a (010)-oriented Ni2Co surface (C2/c) (11.0-Å-thick slab) was studied in PBEsol+DMFT, where its largest lasting moment of a d shell in the paramagnet equals 1.738 μB and its largest instantaneous moment of a d shell equals 1.903 μB. Within PBEsol+DMFT, Na replacing W in wolframite-type nickel tungsten oxide (1/4 substitution) (remark: not the ground state) is found to have a largest lasting moment of a d shell in the paramagnet of 1.004 μB and a largest instantaneous moment of a d shell of 1.369 μB. Co7InMn4Si4 (Fd-3m) (distant dopant pair) was studied in PBEsol+DMFT, where its largest lasting moment of a d shell in the paramagnet equals 3.370 μB and its largest instantaneous moment of a d shell equals 3.557 μB. A neutral missing Bi atom in BiFeO4 (Cmmm) (periodic cell with 24 atoms) was studied in PBEsol+DMFT, where its largest lasting moment of a d shell in the paramagnet equals 3.845 μB and its largest instantaneous moment of a d shell equals 3.974 μB. GaMn2B2 (Cmmm) was studied in PBEsol+DMFT, where its largest lasting moment of a d shell in the paramagnet equals 0.572 μB, its largest instantaneous moment of a d shell equals 1.938 μB and its mass enhancement of the quasiparticles equals 1.702. a (10-10)-oriented Al2Fe3Si surface (P63/mmc) (4.1-Å-thick slab) was studied in PBEsol+DMFT, where its largest lasting moment of a d shell in the paramagnet equals 1.806 μB, its largest instantaneous moment of a d shell equals 2.285 μB and its mass enhancement of the quasiparticles equals 4.077. Within PBEsol+DMFT, Mn3V4GdO12 (Im-3) is found to have a largest lasting moment of a d shell in the paramagnet of 3.952 μB and a largest instantaneous moment of a d shell of 4.017 μB. Within PBEsol+DMFT, Al4AgCo3 (Im-3m) is found to have a largest lasting moment of a d shell in the paramagnet of 0.306 μB, a largest instantaneous moment of a d shell of 1.352 μB and a mass enhancement of the quasiparticles of 1.608. A neutral missing O atom (site 4 of 4) in Ti2Mg2CaO7 (Imm2) (periodic cell with 24 atoms) was studied in PBEsol+DMFT, where its largest lasting moment of a d shell in the paramagnet equals 0.772 μB and its largest instantaneous moment of a d shell equals 1.408 μB. A neutral Ba vacancy in Ba2HfMoO6 (Fm-3m) (40-atom cell) was studied in PBEsol+DMFT, where its largest lasting moment of a d shell in the paramagnet equals 1.090 μB and its largest instantaneous moment of a d shell equals 1.833 μB. Li replacing Ga in GaCoMn2 (F-43m) (1/8 substitution) was studied in PBEsol+DMFT, where its largest lasting moment of a d shell in the paramagnet equals 3.462 μB and its largest instantaneous moment of a d shell equals 3.642 μB. RuZr2Sr3O9 (P4/mmm) was studied in PBEsol+DMFT, where its largest lasting moment of a d shell in the paramagnet equals 1.501 μB and its largest instantaneous moment of a d shell equals 1.964 μB. Within PBEsol+DMFT, CrSbSe3 (chromium antimony triselenide) (Pnma) is found to have a largest lasting moment of a d shell in the paramagnet of 3.242 μB and a largest instantaneous moment of a d shell of 3.443 μB. Within PBEsol+DMFT, a neutral missing Rh atom (4-fold site) in Rh6MnSiAs3 (P-6m2) (periodic cell with 33 atoms) is found to have a largest lasting moment of a d shell in the paramagnet of 4.065 μB and a largest instantaneous moment of a d shell of 4.136 μB. Within PBEsol+DMFT, a slab model of the (100) surface of InPt4 (thickness ≈ 9 Å, indexed as {310} in the underlying cubic cell, Pd substituted for the outermost Pt) is found to have a largest lasting moment of a d shell in the paramagnet of 0.042 μB, a largest instantaneous moment of a d shell of 0.698 μB and a mass enhancement of the quasiparticles of 1.010. Cu4PtTi (F-43m) was studied in PBEsol+DMFT, where its largest lasting moment of a d shell in the paramagnet equals 0.102 μB and its largest instantaneous moment of a d shell equals 1.647 μB.